Computed values

Formula & System & Functional & Remark & Result \\
\hline
low-cristobalite SiO$_2$(101) carrying 4.9 single (Q³) SiOH groups per 100 Å² & reaction O-SiH2(OH)* + H2O → O-SiH(OH)2* + H2 (co-reactant's ligand exchange; following O-H* + SiH2(NEt2)2 → O-SiH2(NEt2)* + HNEt2 and then O-SiH2(NEt2)* + H2O → O-SiH2(OH)* + HNEt2; the grafted Si is bonded to one O of the surface), computational cell spanning 1.63 nm^2 & transition-state theory on r2SCAN+rVV10 & this method missed its lab check on barriers; a higher saddle may lie on the way & log10 of the pseudo-first-order rate constant (s⁻¹) for reaction of a free site with the gas at 1 Torr and 100 °C -7.0; log10 of the pseudo-first-order rate constant (s⁻¹) for reaction of a free site with the gas at 1 Torr and 200 °C -5.5; log10 of the pseudo-first-order rate constant (s⁻¹) for reaction of a free site with the gas at 1 Torr and 300 °C -4.5; log10 of the pseudo-first-order rate constant (s⁻¹) for reaction of a free site with the gas at 1 Torr and 400 °C -3.8; log10 surface reaction rate constant (s⁻¹, from the adsorbed state, 100 °C) -5.6; log10 surface reaction rate constant (s⁻¹, from the adsorbed state, 200 °C) -2.1 \\
Si(100)-(2×1):H (one H per dimer atom) & reaction Si-H* + TaCl5 → Si-Cl* + TaHCl4 (ligand's swap with surface hydrogen), computational cell spanning 1.18 nm^2 & transition-state theory on r2SCAN+rVV10 & not checked against measurements & log10 of the pseudo-first-order rate constant (s⁻¹) for reaction of a free site with the gas at 1 Torr and 100 °C -4.4; log10 of the pseudo-first-order rate constant (s⁻¹) for reaction of a free site with the gas at 1 Torr and 200 °C -3.4; log10 of the pseudo-first-order rate constant (s⁻¹) for reaction of a free site with the gas at 1 Torr and 300 °C -2.8; log10 of the pseudo-first-order rate constant (s⁻¹) for reaction of a free site with the gas at 1 Torr and 400 °C -2.3; log10 surface reaction rate constant (s⁻¹, from the adsorbed state, 100 °C) -1.8; log10 surface reaction rate constant (s⁻¹, from the adsorbed state, 200 °C) 1.2 \\
Ge(001)-(2×1)-Cl surface & reaction P(SiH3)3(g) + Cl* → P(SiH3)2* + SiH3Cl(g) (exchange with a surface group; the two bonds swap partners) at a surface Ge atom, 2.56 nm² simulation cell & transition-state theory on ωB97M-V//r2SCAN+rVV10 with a CCSD(T) cluster correction & not checked against measurements & log10 of the gas-surface reaction rate in s⁻¹ per free site at a reactant gas pressure of 1 Torr and 300 °C -3.0; log10 of the gas-surface reaction rate in s⁻¹ per free site at a reactant gas pressure of 1 Torr and 400 °C -2.8; log10 of the gas-surface reaction rate in s⁻¹ per free site at a reactant gas pressure of 1 Torr and 500 °C -2.6; log10 k$_{ads}$→TS (k in s⁻¹) at 300 °C 5.8; log10 k$_{ads}$→TS (k in s⁻¹) at 400 °C 6.6; log10 k$_{ads}$→TS (k in s⁻¹) at 500 °C 7.1 \\